DFT results

Crystal	Case	Method	Remark	D(0 K) [eV]
the gas-phase dissociation AlH2(NEt2)⁻ → AlH2 + NEt2⁻	-	ωB97M-V//ωB97X-D3(BJ)	not checked against measurements; the ion is at best metastable	3.26
unimolecular decomposition SnHF⁻ → H + SnF⁻ in vacuum	-	ωB97M-V//ωB97X-D3(BJ)	not checked against measurements	2.62
gas-phase dissociation IrCp(PF3)⁺ → IrCp + PF3⁺	-	ωB97M-V//ωB97X-D3(BJ)	not checked against measurements	7.28
gas-phase dissociation MoCl4(OiPr)⁺ → MoCl4⁺ + OiPr	-	ωB97M-V//ωB97X-D3(BJ)	not checked against measurements; far from the other functionals; the ion is at best metastable	2.58
gas-phase unimolecular decomposition of the WF6 cation to WF5 + F⁺	-	ωB97M-V//ωB97X-D3(BJ)	not checked against measurements	8.55
gas-phase dissociation PH(iPr)⁻ → P(iPr)⁻ + H	-	ωB97M-V//ωB97X-D3(BJ)	not checked against measurements	3.50
the gas-phase dissociation GeHBr3⁺ → GeHBr2⁺ + Br	-	ωB97M-V//ωB97X-D3(BJ)	not checked against measurements	0.93
gas-phase dissociation AlMe2(iPr)⁺ → AlMe(iPr)⁺ + CH3	-	ωB97M-V//ωB97X-D3(BJ)	not checked against measurements	1.62
removal of one neutral iodine atom from SnHI3⁺ in vacuum to leave SnHI2⁺	-	ωB97M-V//ωB97X-D3(BJ)	not checked against measurements	0.86
Fe(NO)2⁻ + CO dissociation channel of gas-phase Fe(CO)(NO)2⁻	-	ωB97M-V//ωB97X-D3(BJ)	not checked against measurements; spin-contaminated	1.29
gas-phase dissociation ZnEt(NiPr2)⁻ → ZnEt + NiPr2⁻	-	ωB97M-V//ωB97X-D3(BJ)	not checked against measurements; the ion is at best metastable	1.89
the gas-phase dissociation IrF3(OH)⁺ → IrF3⁺ + OH	-	ωB97M-V//ωB97X-D3(BJ)	not checked against measurements; includes a large, rough spin-orbit shift; a ground state's spin is unsure	2.70
gas-phase dissociation Re(OMe)⁺ → Re⁺ + OCH3	-	ωB97M-V//ωB97X-D3(BJ)	not checked against measurements	3.27
gas-phase dissociation AlH2(tBu)⁺ → AlH2⁺ + tBu	-	ωB97M-V//ωB97X-D3(BJ)	not checked against measurements	1.88
removal of one neutral iodine atom from SiCl2BrI⁺ in vacuum to leave SiCl2Br⁺	-	ωB97M-V//ωB97X-D3(BJ)	not checked against measurements	0.93
removal of one neutral chlorine atom from HfCl3(NH2)⁺ in vacuum to leave HfCl2(NH2)⁺	-	ωB97M-V//ωB97X-D3(BJ)	not checked against measurements	2.52
the gas-phase dissociation Ti(C5Me5)⁺ → Ti⁺ + C5Me5	-	ωB97M-V//ωB97X-D3(BJ)	not checked against measurements	4.67
gas-phase unimolecular decomposition of the CF3SO3H cation to CF3SO3 + H⁺	parent molecule: trifluoromethanesulfonic acid	ωB97M-V//ωB97X-D3(BJ)	not checked against measurements	6.71
gas-phase unimolecular decomposition of the SnH2(OH) cation to SnH(OH) + H⁺	-	ωB97M-V//ωB97X-D3(BJ)	not checked against measurements	7.51
the gas-phase dissociation InEt⁻ → In⁻ + C2H5	-	ωB97M-V//ωB97X-D3(BJ)	not checked against measurements; an atom's spin-orbit lowering may be too small; more diffuse functions might bind the anion more	1.85
gas-phase dissociation V(O)Me2⁺ → V(O)Me⁺ + CH3	-	ωB97M-V//ωB97X-D3(BJ)	not checked against measurements	2.08
gas-phase dissociation ZnMe(NEtMe)⁻ → ZnMe + NEtMe⁻	-	ωB97M-V//ωB97X-D3(BJ)	not checked against measurements; the ion is at best metastable	2.04
gas-phase dissociation SiCpH2⁻ (rearranged) → SiH2⁻ + Cp	-	ωB97M-V//ωB97X-D3(BJ)	not checked against measurements	2.59
the gas-phase dissociation Zr(SiH3)(OMe)3⁻ → Zr(SiH3)(OMe)2⁻ + OCH3	-	ωB97M-V//ωB97X-D3(BJ)	not checked against measurements; a ground state's spin is unsure	4.57